Computed values

diamond cubic silicon, Ga–Se defect pair (GaSi–SeSi), charge 0, spin 1/2, about C3v symmetry, nucleus: Se with 3 Si at 2.49 Å and 1 Ga at 2.63 Å, part of the defect, 2.49 Å from the atom with the most spin / PBEsol on HSE06 geometries (remark: probably depends on the cell's size; the isotropic part lacks core polarization; in a test radical the isotropic part was over 25% off the all-electron value) / Fermi contact hyperfine parameter a of ⁷⁷Se 1003 MHz / ⁷⁷Se dipolar hyperfine constant T (A∥ = A_iso + 2T) 7.68 MHz
monoclinic HfO2 in P21/c, Se on O's site, charge +1, spin 1/2, on the O site with 3 Hf at a mean 2.08 Å, about C1 symmetry, nucleus: Se with 2 O at 2.44 to 2.55 Å and 4 Hf at 2.49 to 2.91 Å, part of the defect and with the most spin / DD-PBE0 on HSE06 geometries (remark: this charge is never the stable one; the isotropic part lacks core polarization) / Fermi contact hyperfine parameter a of ⁷⁷Se -6.28 MHz / ⁷⁷Se dipolar hyperfine constant T (A∥ = A_iso + 2T) 321 MHz
zinc-blende gallium(III) arsenide in F-43m, cubic, Se–vacancy defect pair (SeAs–VGa), charge 0, spin 1, about Cs symmetry, nucleus: Se with 3 Ga at 2.47 to 2.48 Å, part of the defect, 3.89 Å from the atom with the most spin / DD-PBE0 on HSE06 geometries (remark: the ground state is unsure; rough, as it's sensitive to the k-mesh; the isotropic part lacks core polarization) / Fermi contact hyperfine parameter a of ⁷⁷Se -1.96 MHz / ⁷⁷Se dipolar hyperfine constant T (A∥ = A_iso + 2T) 2.49 MHz